First-principles data

## ordered ZrTe0.5Se1.5 (space group Cm)
HSE06 results
density of states within about 0.4 eV of the Fermi level: 0.237 states/eV per atom
energy of mixing from ZrTe2 and ZrSe2 in the C2/m structure: 53.32 meV/atom